Crystal  Case  Method  Remark  net Co gain per ALD cycle at a substrate temperature of 100 °C [atoms/nm²]  net Co gain per ALD cycle at a substrate temperature of 200 °C [atoms/nm²]
thermal ALD of Co on Co(0001) from Co(tmeda)Cl2, then Si2H6  doses: 10 Pa for 2 s then 100 Pa for 10 s, with 5 s purges, tmeda: tetramethylethylenediamine  a mean-field microkinetic model on RPBE//rev-vdW-DF2 (worse than guessing on published processes)  this model missed its lab check; the model has no sink for the precursor's carbon, so any that stays limits growth; some by-products' volatility is assumed; saturation is unsure, as dense layers rebuild the surface; no growth of Co, with solid CoSi favoured; that may be false, as this functional puts deposition too far uphill  0.00  0.00